Calculated properties

## orthorhombic LaMg6In6 (Immm)
DFT (r2SCAN) results
plasma frequency: 4.45 eV
rms Fermi velocity: 7.56 ×10⁵ m/s
resistivity times mean free path: 20.0 ×10⁻¹⁶ Ω m²
lowest plasma frequency: 3.92 eV
highest plasma frequency: 4.90 eV
resistivity times mean free path along best axis: 17.1 ×10⁻¹⁶ Ω m²

## hexagonal Ba2LaCu6 (P6/mmm)
DFT (r2SCAN) results
plasma frequency: 4.01 eV
rms Fermi velocity: 4.71 ×10⁵ m/s
resistivity times mean free path: 15.8 ×10⁻¹⁶ Ω m²
lowest plasma frequency: 3.50 eV
highest plasma frequency: 4.24 eV
resistivity times mean free path along best axis: 14.8 ×10⁻¹⁶ Ω m²

## tetragonal GdAg2 (I4/mmm)
DFT (r2SCAN) results
plasma frequency: 3.98 eV
rms Fermi velocity: 6.15 ×10⁵ m/s
resistivity times mean free path: 20.3 ×10⁻¹⁶ Ω m²
lowest plasma frequency: 3.65 eV
highest plasma frequency: 4.14 eV
resistivity times mean free path along best axis: 19.4 ×10⁻¹⁶ Ω m²

## orthorhombic CuNi3O6 (Cmmm)
r2SCAN+U results
plasma frequency: 1.61 eV
rms Fermi velocity: 2.82 ×10⁵ m/s
resistivity times mean free path: 58.5 ×10⁻¹⁶ Ω m²
lowest plasma frequency: 0.55 eV
highest plasma frequency: 2.02 eV
resistivity times mean free path along best axis: 36.8 ×10⁻¹⁶ Ω m²

## Hf3CP2 (P-3m1)
DFT (r2SCAN) results
plasma frequency: 5.08 eV
rms Fermi velocity: 7.25 ×10⁵ m/s
resistivity times mean free path: 14.5 ×10⁻¹⁶ Ω m²
lowest plasma frequency: 4.76 eV
highest plasma frequency: 5.23 eV
resistivity times mean free path along best axis: 14.0 ×10⁻¹⁶ Ω m²

## monoclinic Y2PtAg (P21/m)
DFT (r2SCAN) results
plasma frequency: 3.50 eV
rms Fermi velocity: 4.30 ×10⁵ m/s
resistivity times mean free path: 18.6 ×10⁻¹⁶ Ω m²
lowest plasma frequency: 2.90 eV
highest plasma frequency: 3.97 eV
resistivity times mean free path along best axis: 15.0 ×10⁻¹⁶ Ω m²

## hexagonal Sc6IrSe2 (P-62m)
DFT (r2SCAN) results
plasma frequency: 1.82 eV
rms Fermi velocity: 1.64 ×10⁵ m/s
resistivity times mean free path: 27.4 ×10⁻¹⁶ Ω m²
lowest plasma frequency: 1.38 eV
highest plasma frequency: 2.47 eV
resistivity times mean free path along best axis: 17.1 ×10⁻¹⁶ Ω m²

## monoclinic Sc2AuGe (P21/m)
DFT (r2SCAN) results
plasma frequency: 3.30 eV
rms Fermi velocity: 3.56 ×10⁵ m/s
resistivity times mean free path: 17.1 ×10⁻¹⁶ Ω m²
lowest plasma frequency: 2.10 eV
highest plasma frequency: 4.76 eV
resistivity times mean free path along best axis: 8.99 ×10⁻¹⁶ Ω m²